DFT results

the reactant complex of the gas-phase ligand exchange Ta(CH3)3Cl2 + SiH2Cl2 → Ta(CH3)2Cl3 + SiH2ClCH3, singlet / ωB97X-D3(BJ) / scissile Ta–C bond distance: 2.14 Å / Mayer bond order of the reaction's scissile Ta–C bond: 1.11 / scissile Si–Cl bond distance: 2.05 Å / Mayer bond order of the reaction's scissile Si–Cl bond: 1.12 / distance between the Ta and Cl atoms that become bonded in the reaction: 3.78 Å / Mayer bond order of the Ta–Cl bond formed in the reaction: 0.06